## Ir(111) surface with a 1/4 ML (2×2) oxygen overlayer in fcc hollow sites, surface O atom (bonded to Ir, and to Ti of the adsorbate; 0.8 Å above the adsorbate-free surface's top heavy atom) beside intact adsorbed TiBr4, surface concentration Γ = 0.98 nm⁻²
r2SCAN+rVV10 results
remark: at best metastable, as a reacted form is lower; a bond of the surface opens
O–Ir bond length: 2.02 Å
O–Ti(ads) bond length: 1.71 Å